Compound; Space group; Case; Method; Remark; Work function [eV]
RuNiSi2; Pmn2_1; (100) facet, t_film = 4.5 Å; r2SCAN+rVV10; doubtful; 4.74
BiSbSeTe2; -; Va_Bi^{0} center in a sheet, cell size N_atoms = 35; DFT-PBE; doubtful; 5.11
SrSnP; -; (001) slab, ~9 Å thick, indexed on the ordered crystal's axes, outermost Sn replaced by Si; DFT-PBEsol; -; 4.81
LuS; P6_3/mmc; (10-10) facet, t_film = 9.4 Å; vdW-DF2; -; 3.41